With r2SCAN, we obtain for La6Sb3Se2S [C2/m] a shortest distance from La to its first shell of neighbours of 3.089 Å and a longest distance from La to its first shell of neighbours of 3.219 Å. Calculations on BiLaO2Se [P21/m] with r2SCAN yield a shortest distance from La to its first shell of neighbours of 2.400 Å and a longest distance from La to its first shell of neighbours of 2.423 Å.